Simulation summary

Formula & Symmetry & Method & E$_{form}$ [eV per atom] \\
\hline
Mo$_{2}$Si & I4/mcm & DFT-r2SCAN & -0.32 \\